- CH3C(O)CHC(CH2)O on Si-precovered Ru(0001) (15.7 Si/nm²), periodic surface cell of 1.59 square nanometres: rev-vdW-DF2 (remark: this method missed its lab check on clean surfaces; the search may have missed a lower arrangement of the layer) formation energy taking CH4(g), H2O(g) and H2(g) as reference states 3.25 eV